Simulation summary

[r2SCAN-D4/SMD//B3LYP-D4] the aqueous cleavage of the Si-O bond of Si(C2H5)(CH3)2-OSiH3 (a cluster model of a silylated oxide or low-k film) by F⁻, 3 further explicit waters, etchant at 1 mol/L, associative path (remark: this method missed its lab check; the change with temperature is unreliable): log10 of the reaction rate per bond in 1/s from the Eyring equation at 80 °C with 1 M etchant = -2.3
[LAK on r2SCAN geometries] amorphous In-Ga-O with In:Ga = 2:1, In atom (bonded to 6 O; 2.84 Å from the defect) at interstitial H (charge +1; as a hydroxyl; nearest metals Ga at 2.6 Å, In at 2.7 Å, In at 2.8 Å, In at 2.8 Å and Ga at 3.1 Å) (remark: such values missed their lab check, which had only other elements; a learned potential made the glass): quadrupole coupling constant C_Q of ¹¹⁵In = 167 MHz
[r2SCAN on r2SCAN+rVV10 geometries] amorphous ZrSiO4, one Ne atom, at one cell's lowest site, centred 2.48 Å from the nearest atom of the undisturbed glass, closest contact Ne to O 2.60 Å (remark: not checked against measurements; a learned potential made the glass): insertion energy (from the gas phase, negative when bound) = 0.09 eV
[r2SCAN ΔSCF on HSE06 geometries] overlayer of Al2O3 on (001)-oriented InP terminated by indium atoms, O atom (bonded to 2 Al at 1.76 Å and 1 In at 2.15 Å; 4.3 Å from the defect's centre; 1.3 Å into the amorphous Al2O3 from the interface) at an In dangling bond (backed by two P and one O) (charge 0; spin moment 1 μB; 0.4 Å into the InP from the interface) in a stack (remark: atoms' shifts narrowly missed their lab check; one small model of the interface; the mean of any spin-split line): O 1s core-level shift (CLS) referenced to the same atom in the defect-free cell = 0.04 eV